According to DFT-r2SCAN, cubic ScFe3C in Pm-3m has a net moment of 0.0 μB per atom. At the r2SCAN+rVV10 shifted to the HSE06 gap level, triclinic C15H13N5O in P-1 shows a refractive index at long wavelengths of 1.75, an electronic permittivity of 3.06, a refractive index at 589 nm of 1.78, a birefringence at long wavelengths of 0.136, a birefringence at 589 nm of 0.151 and a Abbe number of 32. According to DFT-r2SCAN, monoclinic Cu5Te2S2 in C2/m has a wavelength (dip in reflectance) of 410 nm and a reflectance (dip in reflectance) of 25 %. At the DFT-r2SCAN level, orthorhombic Ti5Pt6Cu in Immm shows an energy of formation of -0.9 eV per atom. At the r2SCAN with spin–orbit coupling level, triclinic C19H12BrN3O2 in P-1 shows a valence spin splitting of 0.00 meV, a valence spin splitting coefficient α of 0.00 eV Å, a conduction spin splitting of 0.00 meV and a conduction spin splitting coefficient α of 0.00 eV Å. At the DFT-r2SCAN level, tetragonal CeYAsO2 in I4mm shows a mean electron mass of 12.00 electron masses. According to r2SCAN+rVV10, trigonal Bi2Sn2Te5 in P-3m1 has a states at the Fermi level of 0.043 per eV per atom. According to DFT-r2SCAN, orthorhombic MnFeB in Pnma has a mean Bader charge (Mn) of 0.70 e, a mean Bader charge (Fe) of 0.13 e and a mean Bader charge (B) of -0.83 e.